{"formula": "lanthanum rhodium aluminum germanide La₃RhAl₃Ge₂", "sg": "P6̄2m, hexagonal", "xc": "r²SCAN", "quadrupole coupling size (Ge) [MHz]": 64.2, "highest NQR line (Ge) [MHz]": 10.7}
{"formula": "intermetallic Sc₂NiIn₂Sn₄", "sg": "Cmmm, orthorhombic", "xc": "r²SCAN", "quadrupole coupling size (Ni) [MHz]": 2.18, "highest NQR line (Ni) [MHz]": 1.11, "field gradient Vzz (In) [×10²¹ V/m²]": 5.99, "field gradient's asymmetry (In)": 0.34, "quadrupole coupling size (In) [MHz]": 112, "highest NQR line (In) [MHz]": 18.5}
{"formula": "BrClO₂Sr₂Zn", "sg": "I4mm, tetragonal", "xc": "r²SCAN", "quadrupole coupling size (O) [MHz]": 3.60, "highest NQR line (O) [MHz]": 1.03, "field gradient Vzz (Br) [×10²¹ V/m²]": 3.36, "field gradient's asymmetry (Br)": 0.00, "quadrupole coupling size (Br) [MHz]": 25.1, "highest NQR line (Br) [MHz]": 12.5}
{"formula": "intermetallic Ca₂ScPd₅Zn₂", "sg": "P4/mbm, tetragonal", "xc": "r²SCAN", "quadrupole coupling size (Sc) [MHz]": 14.2, "highest NQR line (Sc) [MHz]": 3.05, "field gradient Vzz (Zn) [×10²¹ V/m²]": -4.22, "field gradient's asymmetry (Zn)": 0.01, "quadrupole coupling size (Zn) [MHz]": 12.4, "highest NQR line (Zn) [MHz]": 3.73}
{"formula": "strontium zinc fluoride Sr₄Zn₆F₁₉", "sg": "I23, cubic", "xc": "r²SCAN", "quadrupole coupling size (Zn) [MHz]": 10.5, "highest NQR line (Zn) [MHz]": 2.96}
{"formula": "intermetallic TaIr₂Cu", "sg": "I4/mmm, tetragonal", "xc": "r²SCAN", "quadrupole coupling size (Cu) [MHz]": 11.0, "highest NQR line (Cu) [MHz]": 5.50}
{"formula": "intermetallic ScPdPtCu", "sg": "I4̄m2, tetragonal", "xc": "r²SCAN", "quadrupole coupling size (Pd) [MHz]": 173, "highest NQR line (Pd) [MHz]": 51.8, "field gradient Vzz (Cu) [×10²¹ V/m²]": -4.61, "field gradient's asymmetry (Cu)": 0.00, "quadrupole coupling size (Cu) [MHz]": 24.5, "highest NQR line (Cu) [MHz]": 12.3}
{"formula": "sodium lithium tantalum oxide NaLi₂TaO₄", "sg": "I4̄2m, tetragonal", "xc": "r²SCAN", "quadrupole coupling size (Li) [MHz]": 0.237, "highest NQR line (Li) [MHz]": 0.119, "field gradient Vzz (Ta) [×10²¹ V/m²]": 8.17, "field gradient's asymmetry (Ta)": 0.00, "quadrupole coupling size (Ta) [MHz]": 626, "highest NQR line (Ta) [MHz]": 134}
{"formula": "TiCrAs", "sg": "Pnma", "xc": "r²SCAN", "quadrupole coupling size (Cr) [MHz]": 7.76, "highest NQR line (Cr) [MHz]": 3.94, "field gradient Vzz (As) [×10²¹ V/m²]": -2.24, "field gradient's asymmetry (As)": 0.66, "quadrupole coupling size (As) [MHz]": 16.8, "highest NQR line (As) [MHz]": 9.01}
{"formula": "strontium gold nitride Sr₄AuN", "sg": "I4₁/a, tetragonal", "xc": "r²SCAN", "quadrupole coupling size (N) [MHz]": 0.787, "highest NQR line (N) [MHz]": 0.590}
{"formula": "strontium copper silver nitride Sr₂CuAgN", "sg": "P4/mmm, tetragonal", "xc": "r²SCAN", "quadrupole coupling size (N) [MHz]": 1.82, "highest NQR line (N) [MHz]": 1.36}
{"formula": "La2Pd4AlGe3", "sg": "P-4m2", "xc": "r²SCAN", "quadrupole coupling size (Al) [MHz]": 6.07, "highest NQR line (Al) [MHz]": 1.82}